First-principles data

Within r2SCAN, Nb migration by the vacancy mechanism in Ni2Al3 in P-3m1 (on Ni's site, paired with a vacancy of Ni) (remark: this method missed its lab check; may not be converged with the cell's size; an upper bound) is found to have an activation energy of diffusion at a fixed vacancy concentration of 0.92 eV.